Calculations on K3ZnF6 [P-1, No. 2] (ε_biax = +3% in the (001) plane, all other strains zero) with DFT (r2SCAN) (remark: doubtful: a missing or small moment may come from starting with too little spin, or none) yield an average DOS within approximately ±0.2 eV of the Fermi level of 1.037 states/eV per atom.

With hybrid DFT (HSE06), we obtain for Ti6GeSi2 [P-62m, No. 189] an average DOS within approximately ±0.2 eV of the Fermi level of 0.436 states/eV per atom.

Calculations on MgYPd2 [Fm-3m, No. 225] (keeping the MgYAu2 lattice) with DFT (r2SCAN) yield an average DOS within approximately ±0.2 eV of the Fermi level of 0.491 states/eV per atom and a Fermi-surface average of v_F of 7.295 10⁵ m/s.

Calculations on Sr2ScAlO6 [Fm-3m, No. 225] with TM yield an average DOS within approximately ±0.2 eV of the Fermi level of 0.755 states/eV per atom.

With r2SCAN+SOC, we obtain for Sc2Te [I4/mmm, No. 139] (-1.5% isotropic strain within the (001) plane) an average DOS within approximately ±0.2 eV of the Fermi level of 0.849 states/eV per atom, an E(ε) − E(0) of 4.617 meV/atom and a ⟨σ_∥⟩ (tension positive) of -2.206 GPa.

Calculations on antiperovskite tetramanganese nitride [Pm-3m, No. 221] (under 3 GPa pressure) with DFT (PBEsol) yield an average DOS within approximately ±0.2 eV of the Fermi level of 0.940 states/eV per atom, a DOS spin polarization near E_F of 60.45 % and a largest atomic spin magnetic moment of 3.010 μ_B. Experiment gives Mn4N (Pm-3m) at ambient pressure an ordered moment of 3.9 μB (for Mn, corner Mn site).

Calculations on Zr3CuZn2 [P4/mmm] with DFT (r2SCAN) yield an average DOS within approximately ±0.2 eV of the Fermi level of 0.835 states/eV per atom.

With DFT (PBEsol), we obtain for YCoAl2 [Cmcm, No. 63] (keeping the YPdAl2 lattice) an average DOS within approximately ±0.2 eV of the Fermi level of 0.832 states/eV per atom.

With SCAN, we obtain for NbAl5 [Amm2, No. 38] an average DOS within approximately ±0.2 eV of the Fermi level of 0.368 states/eV per atom.

With WC, we obtain for TiNbPt6 [P4/mmm, No. 123] an average DOS within approximately ±0.2 eV of the Fermi level of 1.105 states/eV per atom.

With OFR2, we obtain for ScZn2Ga [P4/mmm, No. 123] an average DOS within approximately ±0.2 eV of the Fermi level of 0.544 states/eV per atom and a Fermi-surface average of v_F of 6.022 10⁵ m/s.

Calculations on MoAl [P63/mmc] (on the lattice of TaAl) with DFT (r2SCAN) yield an average DOS within approximately ±0.2 eV of the Fermi level of 0.683 states/eV per atom and a Fermi-surface average of v_F of 5.646 10⁵ m/s.